DFT results

According to HSE (33% exact exchange) with PBEsol spin-orbit shift, InAs–GaAs alloy (47% GaAs) doped with Zn to 10^20.11 cm⁻³, grown at 900 °C, anion share 0.65 and a hydrogen partial pressure of 10^−1 bar, with a post-growth anneal at 400 °C has an acceptor level of 0.0198 eV.
At the VASP (PBEsol with hybrid band edges) level, c-GaN with 10^16 cm⁻³ of Mg incorporated during growth (1000 °C, anion share 1, 10^−1 bar hydrogen) and a subsequent anneal at 650 °C (remark: hydrogen from H2 or its compound with the anion, whichever gives it the lower chemical potential) shows an acceptor level of 0.127 eV.
At the VASP (PBEsol) level, magnesium-doped Cu2O with a dopant concentration of 10^18.5 cm⁻³, grown at 850 °C and anion share 1 shows an acceptor level of 0.145 eV.
According to VASP (PBEsol with hybrid band edges), CuGaS2 with 50% CuGaSe2, doped with 10^15 cm⁻³ Zn, grown at 850 °C with anion share 1 and copper share 1 has an acceptor level of 0.115 eV and a supersaturation of -1.51 eV.
According to HSE (33% exact exchange) with charged-cell correction, ZnO grown in a hydrogen ambient (10^−1 bar, 1000 °C, anion share 0.84) with Li at a doping level of 10^15 cm⁻³ and given a post-growth anneal at 750 °C (remark: hydrogen from H2 or its compound with the anion, whichever gives it the lower chemical potential) has an acceptor level of 0.499 eV.
According to VASP (PBEsol), magnesium-doped CuScO2 with a dopant concentration of 10^19.3 cm⁻³, annealed at 925 °C after growth at 1100 °C, an anion share of 0.2, a copper share of 1 and a hydrogen partial pressure of 10^−1.5 bar (remark: hydrogen from H2 or its compound with the anion, whichever gives it the lower chemical potential) has an acceptor level of 0.256 eV.
According to our DFT code (r2SCAN), CuGaSe2 doped to 10^20.2 cm⁻³ with zinc and prepared at a growth temperature of 375 °C, a copper share of 1 and an anion share of 1 has an acceptor level of 0.0408 eV.
According to HSE (33% exact exchange) with PBEsol spin-orbit shift, GaSb–AlSb alloy (40% AlSb) doped with Ge to 10^19.33 cm⁻³, grown at 700 °C, anion share 0 and a hydrogen partial pressure of 10^−3 bar, with a post-growth anneal at 350 °C has an acceptor level of 0.0193 eV.
At the VASP (PBEsol) level, AlN grown in a hydrogen ambient (10^−2 bar, 1050 °C, anion share 0.9) with Mg at a doping level of 10^16.7 cm⁻³ and given a post-growth anneal at 800 °C (remark: hydrogen from H2 or its compound with the anion, whichever gives it the lower chemical potential) shows an acceptor level of 0.253 eV.
According to HSE (33% exact exchange) with charged-cell correction, aluminum-doped GeO2 with a dopant concentration of 10^18 cm⁻³, grown at 1000 °C with anion share 0.9 and a hydrogen partial pressure of 10^0 bar (remark: hydrogen from H2 or its compound with the anion, whichever gives it the lower chemical potential) has an acceptor level of 0.692 eV.
According to HSE (33% exact exchange) with charged-cell correction, thallium-doped SnO with a dopant concentration of 10^17.5 cm⁻³, grown at 400 °C and anion share 1 has an acceptor level of 0.0606 eV.
According to HSE06 defect energies with charge correction, Al-doped 3C-SiC (10^19.5 cm⁻³) grown at 1800 °C with an anion share of 0.8 has an acceptor level of 0.0999 eV.
According to HSE (25% exact exchange, 33% in cubic BN) with charged-cell correction, beryllium-doped BP with a dopant concentration of 10^18.2 cm⁻³, grown at 1100 °C and anion share 0.45 has an acceptor level of 0.0820 eV.
According to HSE (33% exact exchange), a sample of AlN grown at 1400 °C (anion share 1) with 10^16.2 Mg and 10^19 In dopant atoms per cubic centimeter has an acceptor level of 0.908 eV.
According to VASP (PBEsol), AlN with a GaN content of 50% and magnesium doping of 10^15 cm⁻³, for a growth temperature of 1400 °C and an anion share of 1 has an acceptor level of 0.235 eV.
At the HSE (33% exchange) with PBEsol spin-orbit shift level, phosphorus-doped ZnTe with a dopant concentration of 10^19.3 cm⁻³, grown at 1000 °C and anion share 0.33 shows an acceptor level of 0.0447 eV.
According to HSE06 with charged-cell correction, WS2, doped with 10^20.27 cm⁻³ Nb, grown at 900 °C with anion share 0.4 has an acceptor level of 0.177 eV.
At the HSE (33% exact exchange) with charged-cell correction level, GaAs, doped with 10^19.08 cm⁻³ Be, grown at 800 °C with anion share 0.37 and 10^−1 bar of hydrogen, annealed at 475 °C shows an acceptor level of 0.0205 eV.
At the HSE (33% exact exchange) with PBEsol spin-orbit shift level, GaAs, doped with 10^19.55 cm⁻³ Zn, grown at 875 °C with anion share 0.45 shows an acceptor level of 0.0236 eV.
According to HSE (33% exact exchange) with charged-cell correction, GaAs, doped with 10^17.55 cm⁻³ Mg, grown at 700 °C with anion share 0.5 has an acceptor level of 0.0209 eV.
At the HSE (25% exact exchange in Si, 33% in Ge) level, SiGe alloy (Ge content: 30%, B concentration: 10^18.65/cm³, growth: 900 °C in 10^−1.5 bar hydrogen, post-growth anneal: 725 °C) shows an acceptor level of 0.0221 eV.
According to HSE (33% exact exchange) with charged-cell correction, potassium-doped SnS with a dopant concentration of 10^18.8 cm⁻³, grown at 300 °C and anion share 0.7 has an acceptor level of 0.00140 eV.
According to HSE (33% exchange) with PBEsol spin-orbit shift, ZnTe, doped with 10^19.33 cm⁻³ As, grown at 1000 °C with anion share 0.42 has an acceptor level of 0.0481 eV.
At the HSE (25% exact exchange, 33% in cubic BN) level, diamond (C) doped with boron to 10^19.6 cm⁻³ at a growth temperature of 1700 °C shows an acceptor level of 0.318 eV.
At the HSE (33% exact exchange) level, lithium-doped ZnSe with a dopant concentration of 10^15.9 cm⁻³, grown at 700 °C and anion share 1 shows an acceptor level of 0.0820 eV.
At the DFT code (r2SCAN) level, GaAs–GaP alloy (5% GaP) doped with Zn to 10^16 cm⁻³, grown at 700 °C, anion share 0.89 and a hydrogen partial pressure of 10^−2 bar, with a post-growth anneal at 500 °C shows an acceptor level of 0.0233 eV and a supersaturation of -1.31 eV.
According to HSE (33% exact exchange) with PBEsol spin-orbit shift, GaSb grown in a hydrogen ambient (10^−1 bar, 700 °C, anion share 0.7) with Zn at a doping level of 10^20.01 cm⁻³ and given a post-growth anneal at 400 °C has an acceptor level of 0.0106 eV.
At the HSE (33% exact exchange) with PBEsol spin-orbit shift level, zinc-doped CuI with a dopant concentration of 10^15 cm⁻³, grown at 350 °C and anion share 0.8 shows an acceptor level of 0.150 eV.